Calculated properties

Task: estimate the LDA result for the (001) tetragonal NbTiSb surface (P4/nmm) (17.6 Å thick layer) (remark: doubtful: it includes the strain energy of another functional's geometry).
Answer: surface energy 3.12 J/m²

Task: estimate the r²SCAN result for a neutral S vacancy (V<sub>S</sub>) in rhombohedral MgBaS<sub>2</sub>O<sub>8</sub> (R-3) (simulation box of 48 atoms).
Answer: mean outward shift of the defect site's first shell of neighbours -0.199 Å and largest shift of a host atom 0.248 Å

Q: What does r²SCAN give for rhombohedral WTa<sub>2</sub>B<sub>6</sub> (R-3m)?
A: The bulk modulus is 309 GPa.

Task: estimate the optPBE-vdW result for Pd substituting for Au in Au2In (I4/mmm) (1 in 18).
Answer: density of states within about 0.4 eV of the Fermi level 0.335 states/eV per atom

Task: estimate the PBEsol result for the (001) triclinic MoW<sub>3</sub>V<sub>3</sub> surface (P-1) (12.1 Å thick layer).
Answer: surface energy 3.85 J/m²

Q: What does HSE06 give for orthorhombic CrTi<sub>3</sub>N<sub>4</sub> (Cmmm) (remark: doubtful)?
A: The largest spin moment on one atom is 2.620 μB.

Task: estimate the HSE06 result for a neutral As vacancy in NaBeAs (P63/mmc) (54-atom cell, from the pure elements) (remark: doubtful: it includes the strain energy of another functional's geometry).
Answer: defect formation energy 5.10 eV

Task: estimate the HSE12 result for tetragonal Zr<sub>2</sub>MgAs<sub>2</sub> (P4/mbm).
Answer: density of states within about 0.4 eV of the Fermi level 0.244 states/eV per atom

Task: estimate the PBEsol result for a Sb dopant on an Ag site (Sb<sub>Ag</sub>) in monoclinic disilver carbonate (1 of 12 replaced).
Answer: lattice constant a 3.355 Å, lattice constant b 9.607 Å, lattice constant c 5.457 Å, mean distance from the doped site to its 3 nearest neighbours 2.297 Å and change in volume per atom 12.63 %

Q: What does SevenNet-l3i5 (machine-learned potential) give for the (0001) surface of trigonal Te (P3121) (11.9 Å film)?
A: The surface energy is 0.22 J/m².

Q: What does r²SCAN give for a vanadium dopant on a Ta site in cubic W<sub>5</sub>Ta<sub>3</sub> (Im-3m) (1 of 12 replaced)?
A: The lattice constant a is 6.402 Å, the mean distance from the doped site to its 8 nearest neighbours is 2.740 Å and the change in volume per atom is -0.794 %.

Q: What does HISS give for the (001) cubic SnPdBa surface (P2<sub>1</sub>3) (10.6 Å thick layer)?
A: The computed band gap is 0.00 eV.

Task: estimate the rMGGAC result for cubic AlLa<sub>2</sub>Mg (Fm-3m).
Answer: density of states within about 0.2 eV of the Fermi level 0.629 states/eV per atom and mean Fermi velocity 2.758 10⁵ m/s

Task: estimate the r²SCAN result for the (110) orthorhombic Ga<sub>2</sub>ZnSr surface (Cmcm) (8.5 Å thick layer).
Answer: work function 2.21 eV

Task: estimate the HISS result for Gd substituting for Y in YSnSe2O (Cmme) (1 in 6).
Answer: net spin moment of the cell 6.944 μB and largest spin moment on one atom 6.939 μB

Q: What does r²SCAN give for neutral antisite Y on the Ca sublattice (Y<sub>Ca</sub>) in hexagonal Ni<sub>2</sub>YCaAs<sub>2</sub> (P6<sub>3</sub>/mmc) (simulation box of 36 atoms)?
A: The mean outward shift of the defect site's first shell of neighbours is -0.035 Å and the largest shift of a host atom is 0.051 Å.

Task: estimate the r2SCAN0 result for a Ba dopant on a Cs site (Ba<sub>Cs</sub>) in tetragonal CuAgCs<sub>2</sub>Br<sub>6</sub> (I4/mmm) (dopant: Ba, 25%).
Answer: computed gap between filled and empty levels 0.000 eV

Q: What does PBEsol give for monoclinic ordered Cd<sub>0.4</sub>Hg<sub>0.6</sub>S<sub>0.2</sub>Te<sub>0.8</sub> (Cm)?
A: The volume is 32.3 Å³ per atom.

Task: estimate the LDA result for a Br dopant on a S site (Br<sub>S</sub>) (next to 1 Cd and 3 Hg) in rhombohedral ordered Mg<sub>0.2</sub>Cd<sub>0.2</sub>Hg<sub>0.6</sub>S (R3m) (1 of 20 replaced) (remark: doubtful: it includes the strain energy of another functional's geometry).
Answer: substitution energy -0.01 eV

Q: What does r²SCAN give for a Cd dopant on a Bi site (Cd<sub>Bi</sub>) (site 2 of 4) in a sheet of Bi<sub>4</sub>Sb<sub>2</sub>S<sub>2</sub>Te<sub>7</sub> (dopant: Cd, 25%)?
A: The lattice constant a is 4.197 Å, the height between the outermost atoms is 8.120 Å, the mean distance from the doped site to its 6 nearest neighbours is 3.224 Å and the change in area per atom is -2.088 %.

Task: estimate the HSE06 result for the (110) cubic GaNiPtRh surface (F-43m) (6.3 Å thick layer) (remark: doubtful: it includes the strain energy of another functional's geometry).
Answer: surface energy 1.18 J/m²

Task: estimate the r2SCAN+rVV10 result for trigonal CoPbO6At (P312, No. 149).
Answer: mean electron mass 0.85 electron masses

Q: What does r²SCAN give for a neutral Al-on-Pt antisite in CoPt2Al4 (R-3m) (28-atom cell)?
A: The mean outward shift of the defect site's first shell of neighbours is 0.029 Å and the largest shift of a host atom is 0.166 Å.

Task: estimate the r²SCAN result for Cd substituting for Pd (site 2 of 3) in SrPd12 (Immm) (1 in 24).
Answer: substitution energy -1.38 eV

Task: estimate the WC result for the (010) orthorhombic WNb surface (Cmmm) (6.8 Å thick layer).
Answer: density of states within about 0.2 eV of the Fermi level 1.021 states/eV per atom

Task: estimate the SevenNet-l3i5+D3(BJ) (machine-learned potential) result for monoclinic Sc<sub>4</sub>Y<sub>3</sub>GdO<sub>12</sub> (Pm).
Answer: shear modulus (Hill average) 76.00 GPa, Young's modulus (Hill average) 197.6 GPa, highest zone-centre vibration of the computed cell 650.5 cm⁻¹, energy of mixing from GdScO3 and YScO3 in the Pnma structure 0.202 meV/atom, Poisson's ratio (Hill average) 0.300 and longitudinal speed of sound in a polycrystal 7.058 km/s

Q: What does PBEsol+D3 give for the (110) monoclinic ordered In<sub>0.5</sub>GaAl<sub>0.5</sub>O<sub>3</sub> surface (C2/c) (13.0 Å thick layer)?
A: The electron affinity is 4.67 eV.

Q: What does EAM (force field) give for the (110) tetragonal AgTi<sub>2</sub>Zr<sub>3</sub> surface (P4/mmm) (4.3 Å thick layer)?
A: The surface energy is 1.51 J/m².

Q: What does PBEsol give for LaRuCo2 (R3m)?
A: The energy of formation is 0.04 eV per atom.

Task: estimate the MACE-MPA-0 (machine-learned potential) result for a Zr dopant on a Zn site (Zr<sub>Zn</sub>) in zinc aluminate spinel (Fd-3m) (1 of 8 replaced).
Answer: substitution energy -2.02 eV

Q: What does r²SCAN give for a Mn dopant on a Pt site (Mn<sub>Pt</sub>) in cubic In<sub>7</sub>Pt<sub>3</sub> (Im-3m) (1 of 12 replaced)?
A: The lattice constant a is 9.520 Å, the mean distance from the doped site to its 9 nearest neighbours is 2.819 Å and the change in volume per atom is 0.501 %.

Q: What does PET-OMat-S (machine-learned potential) give for the (11-20) rhombohedral ZrHf<sub>2</sub>N<sub>2</sub> surface (R3m) (11.2 Å thick layer)?
A: The surface energy is 1.92 J/m².